Simulation summary

La2NiIn10 (No. 139), neutral In(La), vs. pure elements, 26 atoms/cell
functional: optPBE-vdW
remark: doubtful: it includes the strain energy of another functional's geometry
E_form: 1.81 eV

Pd7Cu (No. 225), neutral V(Cu), supercell of 32 atoms, under palladium-rich conditions
functional: TM
remark: doubtful: it includes the strain energy of another functional's geometry
E_form: 1.53 eV

Sr4Fe3IrSi4 (No. 115), neutral V(Fe) (site 3 of 3), vs. pure elements, 24 atoms/cell
functional: r2SCAN
E_form: 0.57 eV

ZrTa2WC4 (No. 119), neutral V(Zr), vs. pure elements, 32 atoms/cell
functional: HSE06
remark: doubtful: it includes the strain energy of another functional's geometry
E_form: 4.62 eV

Sr2Au3Ga6 (No. 157), neutral V(Au), vs. pure elements, 33 atoms/cell
functional: r2SCAN
E_form: 1.42 eV

Hf4Ti2Al3C3 (C2/c), neutral Al vacancy (site 2 of 2), 24-atom cell, from the pure elements
functional: LDA
remark: doubtful: it includes the strain energy of another functional's geometry
E_form: 3.00 eV

Zn2GeSiN4 (No. 6), neutral Si(Ge), vs. pure elements, 32 atoms/cell
functional: MACE-MPA-0 (machine-learned potential)
E_form: -2.26 eV

LaMnO3 (Pnma), neutral Mn-on-La antisite, 40-atom cell, from the pure elements
functional: WC
remark: doubtful: it includes the strain energy of another functional's geometry
E_form: 6.09 eV